First-principles data

formula	symmetry	theory	cell parameter a [angstrom]	lattice parameter c [angstrom]
La3CSb	P63/mmc	r²SCAN	7.098	6.248